Simulation summary

r2SCAN+rVV10 gives Bi(IO3)(SO4) (bismuth iodate sulfate) in P21/c (window: 700 1400) a strongest Raman line between 700 and 1400 cm⁻¹ of 780 cm⁻¹, a scattering efficiency of the strongest Raman line between 700 and 1400 cm⁻¹ of 597.3 10⁻⁹ per cm and steradian, a scattering efficiency of all the Raman lines between 700 and 1400 cm⁻¹, longitudinal ones aside of 1176.7 10⁻⁹ per cm and steradian, a share of the strongest Raman line between 700 and 1400 cm⁻¹ in the spectrum's area of 26 % and a highest vibration at Γ, without the longitudinal shift of 1161 cm⁻¹.